DFT results

crystal & space group & system & theory & remark & result \\
\hline
trigonal In$_{2}$NP & P3m1 & - & PET-MAD-S 1.6 (machine-learned potential) & - & lowest Γ-point phonon frequency excluding acoustic modes (imaginary reported as negative) 42.69 cm-1 \\
monoclinic Ca$_{4}$YScTe$_{6}$ & C2/m & - & r²SCAN & - & lowest Γ-point phonon frequency excluding acoustic modes (imaginary reported as negative) 71.07 cm-1 \\
orthorhombic Ti$_{2}$Mo$_{2}$CN$_{3}$ & Imm2 & - & PET-OMat-S (machine-learned potential) & - & lowest Γ-point phonon frequency excluding acoustic modes (imaginary reported as negative) -96.16 cm-1 \\
NaInTiF6 & P312 & - & HSE06 & - & lowest Γ-point phonon frequency excluding acoustic modes (imaginary reported as negative) 44.88 cm-1 \\
tetragonal K$_{2}$N$_{3}$I & P4/mbm & - & PBEsol & - & lowest Γ-point phonon frequency excluding acoustic modes (imaginary reported as negative) 44.97 cm-1; ε$_{∞}$ (isotropic average) 2.974; polarization-averaged long-wavelength refractive index 1.724; optical anisotropy Δn (n$_{e}$ − n$_{o}$) -0.151 \\
alpha-tin monoxide & - & ε_[110] = -2%, uniaxial & r2SCAN+D3(BJ) & - & lowest Γ-point phonon frequency excluding acoustic modes (imaginary reported as negative) 116.4 cm-1 \\
rhombohedral BaPbI & R$\bar{3}$m & ε_[11$\bar{2}$0] = +1%, uniaxial & MACE-MPA-0+D3(BJ) (machine-learned potential) & - & lowest Γ-point phonon frequency excluding acoustic modes (imaginary reported as negative) 35.35 cm-1 \\
cubic CuPbBi & F$\bar{4}$3m & at 3 GPa & SG4 & - & lowest Γ-point phonon frequency excluding acoustic modes (imaginary reported as negative) 84.93 cm-1 \\
YB2 & I4/mmm & on the lattice of YC2 & PET-OMAD-S (machine-learned potential) & - & lowest Γ-point phonon frequency excluding acoustic modes (imaginary reported as negative) -103.4 cm-1 \\
BaBi2O4 & R-3m & - & optB88-vdW & - & lowest Γ-point phonon frequency excluding acoustic modes (imaginary reported as negative) 32.10 cm-1 \\
tetragonal HfTiNbGe & P4mm & - & r²SCAN & - & lowest Γ-point phonon frequency excluding acoustic modes (imaginary reported as negative) 133.2 cm-1 \\
cubic HfO2 & Fm-3m & - & GAM & - & lowest Γ-point phonon frequency excluding acoustic modes (imaginary reported as negative) 182.1 cm-1 \\
rhombohedral BaTiP$_{2}$ & R$\bar{3}$m & - & vdW-DF-C09 & - & lowest Γ-point phonon frequency excluding acoustic modes (imaginary reported as negative) 116.1 cm-1 \\
trigonal Be$_{3}$Hg$_{5}$S$_{6}$Se$_{2}$ & P3m1 & - & MACE-MPA-0 (machine-learned potential) & - & lowest Γ-point phonon frequency excluding acoustic modes (imaginary reported as negative) 14.75 cm-1 \\
cubic Na$_{2}$RuZnC$_{6}$N$_{6}$ & Fm$\bar{3}$m & - & PBEsol & - & lowest Γ-point phonon frequency excluding acoustic modes (imaginary reported as negative) -101.4 cm-1 \\
orthorhombic Be$_{2}$ZnSSe$_{2}$ & Cmc2$_{1}$ & - & PET-MAD-S 1.6 (machine-learned potential) & - & lowest Γ-point phonon frequency excluding acoustic modes (imaginary reported as negative) 83.53 cm-1 \\
chalcopyrite zinc germanium arsenide & I$\bar{4}$2d & - & PBEsol & - & lowest Γ-point phonon frequency excluding acoustic modes (imaginary reported as negative) 66.42 cm-1 \\
Au3Cu5 & Cmmm & -2.4% biaxial strain in the (001) plane & MACE-MPA-0 (machine-learned potential) & - & lowest Γ-point phonon frequency excluding acoustic modes (imaginary reported as negative) 47.33 cm-1 \\
trigonal HfMoS$_{3}$Te & P3m1 & - & r2SCAN+D3(BJ) & - & lowest Γ-point phonon frequency excluding acoustic modes (imaginary reported as negative) 22.55 cm-1 \\
monoclinic ZnCdGa$_{4}$O$_{8}$ & C2/m & shear strain of +2.4% between the [001] and [010] directions & r²SCAN & - & lowest Γ-point phonon frequency excluding acoustic modes (imaginary reported as negative) 77.04 cm-1; ε$_{∞}$ (isotropic average) 4.161; polarization-averaged long-wavelength refractive index 2.040 \\
YSc2InN4 & Pmmm & - & PBEsol & - & lowest Γ-point phonon frequency excluding acoustic modes (imaginary reported as negative) 88.28 cm-1 \\
monoclinic KClF$_{2}$ & C2/m & - & PET-MAD-S 1.6+D3(BJ) (machine-learned potential) & doubtful: it relaxed to a cell whose proportions differ from the given one's by over 8% & lowest Γ-point phonon frequency excluding acoustic modes (imaginary reported as negative) 128.9 cm-1 \\
BeGaAlSe4 & I-4 & - & PBEsol & - & lowest Γ-point phonon frequency excluding acoustic modes (imaginary reported as negative) 90.89 cm-1; ε$_{∞}$ (isotropic average) 7.127; polarization-averaged long-wavelength refractive index 2.670; optical anisotropy Δn (n$_{e}$ − n$_{o}$) 0.008 \\
orthorhombic WAlO$_{4}$ & Cmmm & +3.6% biaxial strain parallel to (010), zero out-of-plane strain & HSE06 & doubtful & lowest Γ-point phonon frequency excluding acoustic modes (imaginary reported as negative) -39.59 cm-1 \\